HSE06 predicts that the (11-20) surface of Sr2P in R-3m (8.9 Å film) (remark: doubtful: the gap is so narrow that the bands may be crossed or inverted) has a computed Eg (direct) of 0.409 eV.
MS-PBEl gives Tl4HgS2 in P-1 a computed Eg (direct) of 1.088 eV.
HSE12 predicts that Zn5S2SeTe2(010) surface in Cm (d_slab = 8.1 Å) has a computed Eg (direct) of 3.343 eV.
HSE06 gives SnRbCl2I in P21/m a computed Eg (direct) of 2.655 eV.
HISS gives MgTi3O6 in R-3 a computed Eg (direct) of 1.712 eV.
HSE06 predicts that Na4AgCl5 in R-3m has a computed Eg (direct) of 4.558 eV and a hole conductivity effective mass (directional harmonic mean) of 1.861 mₑ.
r2SCAN gives InLaOSe2(100) surface in P4/nmm (d_slab = 8.2 Å) a computed Eg (direct) of 1.752 eV.
HSE06 predicts that the (010) surface of Cs2AuCuSe2 in C2/m (10.8 Å film) has a computed Eg (direct) of 1.824 eV.
HSE06 predicts that NaPSe3(010) surface in C2/m (d_slab = 15.3 Å) has a computed Eg (direct) of 2.270 eV.
EV93 gives AuCsTe(001) surface in Pmma (d_slab = 21.8 Å) a computed Eg (direct) of 1.621 eV.
HSE12 predicts that a free-standing 2D crystal of SbSe2 in C2/m (2-layer slab) has a computed Eg (direct) of 2.126 eV.
r2SCAN+rVV10 gives ZrTl4Se4 in C2/m a computed Eg (direct) of 1.103 eV.